{"compound": "trigonal SnGe4Si", "space_group": "P3m1", "system": "neutral antisite Ge on the Si sublattice, 24-atom cell, from the pure elements", "method": "DFT-PBE", "remark": "doubtful: it includes the strain energy of another functional's geometry", "defect formation energy [eV]": -0.05}
{"compound": "rhombohedral SnNiSb2", "space_group": "R3m", "system": "(11-20) surface plane, 8.3 Å film", "method": "DFT (LDA)", "surface energy [J/m^2]": 0.22}
{"compound": "tetragonal CuNiCoMo", "space_group": "I-4m2", "method": "PET-OMat-S (machine-learned potential)", "B_0 [GPa]": 213}
{"compound": "Cd2SeTe", "space_group": "P3m1", "system": "(11-20) surface, 8.8 Å film", "method": "DFT-PBEsol", "EA [eV]": 3.99}
{"compound": "tetragonal GaIn2P3", "space_group": "I-4m2", "system": "(100) surface plane, 10.1 Å film", "method": "PBEsol+D3(BJ)", "ionization potential [eV]": 5.02}
{"compound": "layered hexagonal AlN", "space_group": "P63/mmc", "system": "(11-20) surface, 6.6 Å film", "method": "DFT (LDA)", "ionization potential [eV]": 5.13, "measured": "AlN (P63mc): ionisation energy = 9.5 eV (air-exposed epitaxial film, unchanged after sputter and anneal, synchrotron ARUPS)"}
{"compound": "monoclinic Zr7HfC3N5", "space_group": "Cm", "method": "DFT-PBEsol", "cell volume per atom [Å3/atom]": 12.1}
{"compound": "monoclinic Zr4As5P3", "space_group": "Pm", "method": "DFT-PBEsol", "cell volume per atom [Å3/atom]": 17.7}